1. AlTaO4 (C2/m), Ti on Ta's site: r2SCAN with HSE06 band edges number of unpaired spins in charge state +2 1, number of unpaired spins in charge state +1 0.00, number of unpaired spins in charge state 0 1, number of unpaired spins in charge state -1 0.00
2. (111) YCu₂O₄ surface (C2/c), O-terminated, with YO beneath and, on the other side, O-terminated, with Cu beneath: DFT (r2SCAN) mean surface energy γ 1.38 J/m^2, offset of occupied surface levels above the VB edge 0.17 eV, average tensile surface stress (τ11 + τ22)/2 1.0 N/m
3. 4H-SiC (P63mc), O on C's site next to O on C's site: hybrid DFT (HSE06) (remark: O_C–O_C(+4) may not be converged; shallow levels aren't counted) maximum stable charge 4 e
4. ordered Mg₀.₅Cd₀.₅SiP₂ (I4̄), neutral magnesium vacancy defect, at the Mg-rich extreme: DFT (r2SCAN) formation energy without structural relaxation 4.47 eV, change in net magnetic moment 2 Bohr magnetons
5. Ag₃In(PO₄)₂ (C2/m), Ag and In on each other's sites, charge: 0: DFT (r2SCAN) (remark: Another defect let the crystal relax to a form that is 3 meV per atom lower, so the crystal is unstable at 0 K) energy cost of swapping two nearby atoms 1.94 eV
6. BaMg2Bi2 (P-3m1), Er on Ba's site, in the growth that favours it most: r2SCAN+rVV10 with HSE06 band edges defect formation energy E^f for a mid-gap Fermi level 0.46 eV
7. KZr(HPO₄)(PO₄) (P2/c), potassium vacancy defect, 2e (0, 0.02, 0.25): r2SCAN with HSE06 band edges (remark: further charges may be stable) number of unpaired spins in charge state 0 1, number of unpaired spins in charge state -1 0.00
8. LaCO (C2/m), interstitial H: hybrid DFT (HSE06) (+/−) CTL above the VBM 3.02 eV, (+/−) CTL below the CBM 1.40 eV
9. Cu(IO₃)₂ (copper iodate) (P2₁/m), (103) surface, I-terminated, with IO₃ (out of Cu₂I₂O₆), 2 O, I, O (out of 3 O), Cu₂IO₃ (out of Cu₂I₂O₆), 2 O, O and I beneath, from the bulk band edges: r2SCAN+rVV10 E_vac − E_VBM 4.6 eV
10. ZnAl10O16 (R3m), Al vacancy, site 3a at 0 0 0.62: r2SCAN with HSE06 band edges number of unpaired spins in charge state -2 1, number of unpaired spins in charge state -3 0.00
11. Ga₃O₃(PO₄) (R3m), fluorine substitutional on oxygen, on the 9b lattice site at 0.21, 0.79, 0.77: r2SCAN with HSE06 band edges photoluminescence linewidth at 300 K for recombination of a valence-band hole with the defect in charge state 0 0.85 eV
12. cubic Sc2O3 (Ia-3), interstitial C: DD-RSH-CAM (remark: further charges may be stable) (4+/2+) CTL above the VBM 3.59 eV, (4+/2+) CTL below the CBM 3.70 eV, (2+/+) CTL above the VBM 4.18 eV, (2+/+) CTL below the CBM 3.10 eV, (+/0) CTL above the VBM 4.83 eV, (+/0) CTL below the CBM 2.46 eV
13. (011) C₅H₆O₆U surface (P2₁/c), terminated by a half layer of O, with H beneath, from the bulk band edges: hybrid DFT (HSE06) electron affinity 4.0 eV
14. Hf3NbAl8 (R3m), (10-11) surface, ending in Hf over 3 Al and Nb: DFT (r2SCAN) E_vac − EF 4.1 eV
15. SrCa₂O₃ (P3̄m1), calcium vacancy defect: r2SCAN with HSE06 band edges free-to-bound emission linewidth at 300 K (electron capture in charge state -1) 0.60 eV
16. (100) HoTl₃ surface (Pm3̄m), HoTl-terminated, with 2 Tl beneath: DFT (r2SCAN) E_vac − EF 3.5 eV